Calculated properties

H2* dissociation to 2 H* on Rh(211) + 2.2 hfac/nm², 1.78 nm² cell, hfac: hexafluoroacetylacetonate by harmonic transition-state theory on optB88-vdW//rev-vdW-DF2 (remark: the same calculation in rev-vdW-DF2 missed its lab check on clean surfaces' barriers; it may split as it lands; the search may have missed a lower arrangement of the layer) -> log10 of the forward rate constant in s⁻¹ at 200 °C 13.0, log10 of the forward rate constant in s⁻¹ at 300 °C 13.1, log10 of the forward rate constant in s⁻¹ at 400 °C 13.1